Pt₂La₅O₁₂ (C2/m), (100) surface, top layer 2 La, then 2 O; DFT (r2SCAN); La surface-atom displacement along the outward normal, referenced to the slab center -0.26 Å
CaCu2O4 (Pmna), (010) surface, ending in half a plane of O over Cu; DFT (r2SCAN); O surface-atom displacement along the outward normal, referenced to the slab center -0.44 Å
CeNiGa6 (P4/mmm), (102) surface, ending in Ga over 2 Ga; DFT (r2SCAN); Ga surface-atom displacement along the outward normal, referenced to the slab center -0.41 Å
TiPr₂O₅ (Pnma), (001) surface, top layer O, then Pr; DFT (r2SCAN); O surface-atom displacement along the outward normal, referenced to the slab center 0.00 Å
magnesium pyrosulfate (P1̄), (010) surface, top layer half a layer of Mg, then O; DFT (r2SCAN); Mg surface-atom displacement along the outward normal, referenced to the slab center -1.91 Å
ordered Bi₂Se₀.₅S₂.₅ (C2/m), (201) surface, top layer half a layer of Se, then S; r²SCAN+rVV10; Se surface-atom displacement along the outward normal, referenced to the slab center 0.01 Å
fcc cesium, (100) surface, top layer Cs, then Cs; DFT (r2SCAN); Cs surface-atom displacement along the outward normal, referenced to the slab center 0.01 Å
NiAs-type SnCu, (101̄1) surface, top layer half a layer of Cu, then Sn; DFT (r2SCAN); Cu surface-atom displacement along the outward normal, referenced to the slab center -0.54 Å
Sn₇Ir₃ (Im3̄m), (211) surface, top layer half a layer of Sn, then 2 Sn; DFT (r2SCAN); Sn surface-atom displacement along the outward normal, referenced to the slab center -0.07 Å
manganese orthogermanate (Pbam), (010) surface, top layer O, then Mn; r²SCAN+U; O surface-atom displacement along the outward normal, referenced to the slab center -0.11 Å
rhombohedral yttrium oxyfluoride (R3̄m), (0001) surface, top layer F, then Y; DFT (r2SCAN); F surface-atom displacement along the outward normal, referenced to the slab center -0.01 Å
HfTiO4 (P-1), (-111) surface, ending in O over O and O; DFT (r2SCAN); O surface-atom displacement along the outward normal, referenced to the slab center 0.07 Å
PdAgF₆ (P1̄), (011̄) surface, top layer F, then F and F; DFT (r2SCAN); F surface-atom displacement along the outward normal, referenced to the slab center 0.10 Å
TaTi₄N₄ (I4/m), (110) surface, top layer TiN, then TiN and Ta; DFT (r2SCAN); N surface-atom displacement along the outward normal, referenced to the slab center -0.02 Å; Ti surface-atom displacement along the outward normal, referenced to the slab center -0.21 Å
Rb₃ErP₂O₈ (P3̄m1), (011̄1) surface, top layer half a layer of Rb, then O; DFT (r2SCAN); Rb surface-atom displacement along the outward normal, referenced to the slab center -0.65 Å
C8H6Br2CdN4 (Cmcm), (001) surface, ending in Br over CdC8N4H6; r²SCAN+rVV10; Br surface-atom displacement along the outward normal, referenced to the slab center 0.11 Å
Na₄Ge₂Se₅ (P1̄), (123) surface, top layer 0.5 Se (out of Na₄Se₅), then Ge, Na₄Se₄.₅ (out of Na₄Se₅) and Ge; r²SCAN+rVV10; Se surface-atom displacement along the outward normal, referenced to the slab center 0.17 Å
Sr₃Te₂S (P3̄m1), (101̄1) surface, top layer half a layer of Sr, then Te, Sr and S; r²SCAN+rVV10; Sr surface-atom displacement along the outward normal, referenced to the slab center -0.01 Å
Ca5Mg4Rh4 (I4/m), (110) surface, ending in half a plane of Ca over Ca and Rh; DFT (r2SCAN); Ca surface-atom displacement along the outward normal, referenced to the slab center -0.07 Å
CdSb2 (Pna21), (010) surface, ending in Cd over Sb and Sb; r²SCAN+rVV10; Cd surface-atom displacement along the outward normal, referenced to the slab center -1.02 Å
CaY2O4 (Pnma), (100) surface, ending in half a plane of Ca over O, O, Y, YO, O, O, YO, Y, O, O, 2 Ca and O; DFT (r2SCAN); Ca surface-atom displacement along the outward normal, referenced to the slab center -0.26 Å
Co₄MnGe₆ (I4̄2m), (101) surface, top layer half a layer of Ge, then Ge and Co; DFT (r2SCAN); Ge surface-atom displacement along the outward normal, referenced to the slab center -0.35 Å
SbS₂ (C2/m), (311̄) surface, top layer S, then Sb; r²SCAN+rVV10; S surface-atom displacement along the outward normal, referenced to the slab center -0.03 Å
CaMg4Si3 (P4/mmm), (102) surface, ending in Mg over Si; DFT (r2SCAN); Mg surface-atom displacement along the outward normal, referenced to the slab center -0.20 Å
Ba₄P₂O (I4/mmm), (101) surface, top layer half a layer of BaO, then Ba; r²SCAN+rVV10; Ba surface-atom displacement along the outward normal, referenced to the slab center -0.05 Å; O surface-atom displacement along the outward normal, referenced to the slab center -0.14 Å
LaCuO3 (Pm-3m), (221) surface, ending in half a plane of CuO2 over LaO; DFT (r2SCAN); Cu surface-atom displacement along the outward normal, referenced to the slab center -0.39 Å; O surface-atom displacement along the outward normal, referenced to the slab center -0.31 Å
Ir₄Co (I4/m), (110) surface, top layer half a layer of Co, then Ir; DFT (r2SCAN); Co surface-atom displacement along the outward normal, referenced to the slab center -0.23 Å
Ni₆Ba₈N₇ (C2/c), (111̄) surface, top layer half a layer of Ba, then BaNi and N; DFT (r2SCAN); Ba surface-atom displacement along the outward normal, referenced to the slab center 0.17 Å
V₂Nb₂BaO₁₁ (R3̄m), (0001) surface, top layer half a layer of Ba, then O; DFT (r2SCAN); Ba surface-atom displacement along the outward normal, referenced to the slab center -0.31 Å
FeAlF6 (R-3), (10-14) surface, ending in F over F and FeAlF2; r²SCAN+U; F surface-atom displacement along the outward normal, referenced to the slab center 0.33 Å
Nb₄O₅ (P4₂/nmc), (001) surface, top layer 2 Nb, then 5 O; DFT (r2SCAN); Nb surface-atom displacement along the outward normal, referenced to the slab center -0.29 Å
Bi₂AgF₁₂ (P1̄), (100) surface, top layer F, then 2 F; r²SCAN+rVV10; F surface-atom displacement along the outward normal, referenced to the slab center 0.03 Å